## Al<sub>3</sub>B<sub>5</sub>Sb<sub>8</sub> in P3m1, #156
r2SCAN+D3(BJ) results
V/N: 21.0 Å3/atom

## CaLa2Te4 in I-42d
r2SCAN meta-GGA results
calculated E<sub>gap</sub>: 1.60 eV